First-principles data

compound & symmetry & system & functional & remark & result \\
\hline
wurtzite gallium nitride & - & F–vacancy complex (F_i–Vac_Ga), net spin 1 μB at charge +1 and 2 μB at charge 0 & HSE06 + one-dimensional multiphonon theory & the spin is unsure; may be a broken-symmetry spin state; the same atoms are lower as another defect; such values missed their lab check badly, and real capture can be far faster & direct multiphonon capture cross-section at 300 K (hole capture at charge 0) 2.2e-16 cm²; direct multiphonon capture cross-section at 150 K (hole capture at charge 0) 1.4e-16 cm²; direct multiphonon capture cross-section at 450 K (hole capture at charge 0) 3.1e-16 cm²; direct multiphonon capture coefficient at 300 K (hole capture at charge 0) 2.2e-09 cm³/s; activation energy of the capture cross-section near 300 K (hole capture at charge 0) 0.02 eV \\
hexagonal lanthana & P-3m1 & Cr-for-La substitution (Cr_La), net spin 0 μB at charge +3 and 1 μB at charge +2 & HISS + one-dimensional multiphonon theory with HSE06 coupling & a lower electronic state was found; the host also self-traps holes; such values missed their lab check badly, and real capture can be far faster & direct multiphonon capture cross-section at 300 K (hole capture at charge +2) 9.8e-19 cm² \\
4H-silicon carbide & - & vacancy–Si complex (Vac_C–Si_C), on the hexagonal site of C and the quasi-cubic site of C, net spin 1 μB at charge +1 and 0 μB at charge 0, in a metastable form at charge +1 & r²SCAN + one-dimensional multiphonon theory with HSE06 coupling & other routes probably dominate; such values missed their lab check badly, and real capture can be far faster & direct multiphonon capture cross-section at 300 K (electron capture at charge +1) 1.2e-18 cm² \\
alpha-aluminum oxide & - & As-for-O substitution (As_O), net spin 0 μB at charge +3 and 1 μB at charge +2, in a metastable form at charge +3 & HSE06 + one-dimensional multiphonon theory & it has rearranged away from the named sites; one charge is never the lowest (negative U); from an extrapolated curve; other routes probably dominate; such values missed their lab check badly, and real capture can be far faster & direct multiphonon capture cross-section at 300 K (electron capture at charge +3) 3e-24 cm²; direct multiphonon capture cross-section at 450 K (electron capture at charge +3) 2.4e-23 cm²; direct multiphonon capture coefficient at 300 K (electron capture at charge +3) 5.6e-17 cm³/s; activation energy of the capture cross-section near 300 K (electron capture at charge +3) 0.10 eV \\
beta-gallium(III) oxide & C2/m & H–C complex (H_i–C_O), on the O site with 3 Ga neighbours at a mean 1.91 Å, net spin 0 μB at charge +3 and 1 μB at charge +2, in a metastable form at charge +3 & HISS + one-dimensional multiphonon theory with HSE06 coupling & it has rearranged away from the named sites; one charge is never the lowest (negative U); the host also self-traps holes; the repulsion is overstated; such values missed their lab check badly, and real capture can be far faster & direct multiphonon capture cross-section at 300 K (hole capture at charge +2) 3.5e-24 cm² \\
diamond cubic Si & Fd-3m & C on Si's site next to Te on Si's site, net spin 1 μB at charge +1 and 0 μB at charge 0 & DD-r²SCAN + one-dimensional multiphonon theory with HSE06 coupling & from an extrapolated curve; other routes probably dominate; such values missed their lab check badly, and real capture can be far faster & direct multiphonon capture cross-section at 300 K (electron capture at charge +1) 3.7e-19 cm²; direct multiphonon capture cross-section at 300 K (hole capture at charge 0) 6.5e-18 cm² \\
anatase titanium dioxide & I41/amd & Bi-for-Ti substitution (Bi_Ti), net spin 1 μB at charge 0 and 0 μB at charge -1 & HSE06 + one-dimensional multiphonon theory & one charge is never the lowest (negative U); the host also self-traps holes; other routes probably dominate; such values missed their lab check badly, and real capture can be far faster & direct multiphonon capture cross-section at 300 K (hole capture at charge -1) 3e-22 cm²; direct multiphonon capture cross-section at 150 K (hole capture at charge -1) 2.1e-22 cm²; direct multiphonon capture cross-section at 450 K (hole capture at charge -1) 8e-22 cm²; direct multiphonon capture coefficient at 300 K (hole capture at charge -1) 2.8e-15 cm³/s; activation energy of the capture cross-section near 300 K (hole capture at charge -1) 0.04 eV \\